formula & symmetry & theory & bulk modulus K [GPa] \\
\hline
AuCuTe & Cmcm & MACE-MPA-0 (machine-learned potential) & 37 \\